Calculated properties

CuCl(110), top Cu atom (originally bonded to 3 Cl) carrying 2 py (py = pyridine), 1.60 nm² cell by r²SCAN+rVV10 (remark: the whole slab distorted, so it may not be the real surface) -> Bader partial charge on the copper atom 0.61 e, combined Bader charge of the ligands 0.19 e, Δz(Cu), outward positive 1.99 angstrom, shortest Cu–surface bond length 2.65 angstrom, number of unbroken bonds between the Cu atom and the surface 1